diamond cubic silicon (Fd-3m), Sb_Si–Au_Si, in its lowest form at each charge by r2SCAN → charge-state -1 relaxation volume, Fermi level pinned to the valence band edge 15.1 Å3, V_rel (q = -1, EF = CBM) 17.9 Å3, biaxial strain coefficient of the defect formation energy ((001) plane, tensile positive), lowest value over all orientations, charge state -1, Fermi energy at the valence-band edge -158 meV/%, upper bound over defect orientations of the formation energy change per unit tensile biaxial strain in the (001) plane, charge -1, Fermi level at VBM -94 meV/%, minimum ∂E_form/∂ε over orientations, uniaxial tension along [110] with lateral relaxation, charge state -1, Fermi level at Ev -96 meV/%, upper limit over orientations of the formation energy vs. tensile strain slope, uniaxial stress along [110], charge -1, Fermi energy at the valence band edge -19 meV/%
homogeneous gas reaction RhH(PF3)4 + O → Rh(PF3)4 + OH (abstraction by O) by r2SCAN-D4//ωB97X-D3(BJ) (remark: the same calculation in ωB97M-V missed its lab check on transition metals' reaction enthalpies) → reaction enthalpy ΔHr (298 K) -120.6 kJ/mol
1 ML H on diamond(111), i.e. one H atom per top-layer C atom, etch step (*C)3CH + H2O(g) → (*C)2CH(OH) + *CH (H2O breaking the C-C back bond), 0.88 nm² cell by HSE06-D3(BJ)//r2SCAN+rVV10 with a CCSD(T) cluster correction (remark: not checked against measurements) → adsorption energy ΔE_ads of the unreacted species (more negative = more strongly bound) -0.10 eV, ΔE_rxn from isolated reactants to product 5.46 eV
HfSiO4 (hafnium silicate) (I41/amd), P_Si–F_O, charge 0, atom: Hf with 7 O at 2.10 to 2.26 Å and 1 F at 2.20 Å, 2.2 Å from the defect by HSE06 ΔSCF on r2SCAN geometries (remark: such values missed their lab check, which had only other elements; the frozen core may make Hf's shifts 10 to 20% too large) → Hf 4f binding energy shift with respect to the pristine bulk 0.13 eV